Calculated properties

As measured, NiCrO4 (Cmcm) has a Curie-Weiss temperature of -105 K (orthorhombic). At the r²SCAN fit to orders level, NiCrO4 in Cmcm, orthorhombic (transition: Néel) shows a mean-field Néel temperature T_N from energy mapping of 74 K, a θCW (fit to energies of magnetic configurations) of -45 K, a width of the magnon spectrum from mapping the energies of magnetic orders onto a spin model of 22 meV and a magnon velocity vm by energy-mapping analysis of 6.5 km/s.